DFT results

1. monoclinic Zr₂HIBr₅ in Pm: optB86b-vdW computed electronic band gap 0.00 eV
2. LiCuS4 in Pna21, anion: S: r²SCAN ΔE_hydrolysis (to H₂S) -0.28 eV per H₂O